Calculated properties

Compound; Space group; System; Method; Lowest ω_opt(Γ) (< 0 if imaginary) [cm^-1]; Relative permittivity εr (electronic contribution, averaged over directions); Zero-frequency electronic refractive index (directional average)
InAl3Ga2N6; Cm; +1.5% biaxial strain in the (001) plane; r2SCAN; 145.1; 5.085; 2.255